Computed values

Compound  Symmetry  System  Method  Result  lab value
antiperovskite tetramanganese nitride  -  -  DFT (LDA)  density of states within about 0.2 eV of the Fermi level 1.426 states/eV per atom; spin polarisation near the Fermi level 16.77 %; largest spin moment on one atom 3.136 μB  ordered moment 3.85 μB (perovskite type, for Mn, Mn(e) site, antiparallel to Mn(f))
L12 TiAl3  Pm-3m  +0.5% uniaxial strain along [110]  DFT (r2SCAN)  density of states within about 0.2 eV of the Fermi level 0.553 states/eV per atom; mean Fermi velocity 5.398 10⁵ m/s; energy relative to the unstrained cell 0.252 meV/atom; uniaxial stress, positive in tension 0.999 GPa  -
tetragonal TiCuAl₂  P4/mmm  with the lattice vectors of ScCuAl₂  DFT (PBEsol)  density of states within about 0.2 eV of the Fermi level 0.527 states/eV per atom; mean Fermi velocity 4.255 10⁵ m/s  -
cubic Ag₃Ge  Pm3̄m  -  DFT (PBEsol)  density of states within about 0.2 eV of the Fermi level 0.311 states/eV per atom; mean Fermi velocity 10.57 10⁵ m/s; shear modulus (Hill average) 26.18 GPa; Young's modulus (Hill average) 72.71 GPa; elastic constant C11 131.6 GPa; elastic constant C12 97.71 GPa  -
monoclinic Pb₂Si₃  C2/m  -  r²SCAN+rVV10  density of states within about 0.2 eV of the Fermi level 0.074 states/eV per atom  -
trigonal Ta₂Ti₃C₂N₃  P3m1  with the lattice vectors of Ta₂Mo₃C₂N₃  DFT (PBEsol)  density of states within about 0.2 eV of the Fermi level 0.676 states/eV per atom; spin polarisation near the Fermi level 3.51 %; largest spin moment on one atom 0.336 μB  -
InI  Cmme  -  TASK  density of states within about 0.2 eV of the Fermi level 0.492 states/eV per atom; mean Fermi velocity 3.984 10⁵ m/s  -
orthorhombic In₃BP₄  Pmm2  with the lattice vectors of Ga₃BP₄  DFT (PBEsol)  density of states within about 0.2 eV of the Fermi level 0.054 states/eV per atom  -
tetragonal TaNi₆Sn  P4/mmm  under biaxial strain of +1% in the (110) plane  EV93  density of states within about 0.2 eV of the Fermi level 0.588 states/eV per atom  -
CdTi2C  R3m  -  HSE12  density of states within about 0.2 eV of the Fermi level 0.337 states/eV per atom; mean Fermi velocity 5.135 10⁵ m/s  -
tetragonal YCo₂Si₂  I4/mmm  with the lattice vectors of YAu₂Si₂  PBEsol+SOC  density of states within about 0.2 eV of the Fermi level 0.671 states/eV per atom; largest spin moment on one atom 0.641 μB; largest orbital moment on one atom, in size 0.031 μB  -
orthorhombic Ir₂RhZn  Pmm2  -  r²SCAN+SOC  density of states within about 0.2 eV of the Fermi level 0.850 states/eV per atom; mean Fermi velocity 3.239 10⁵ m/s  -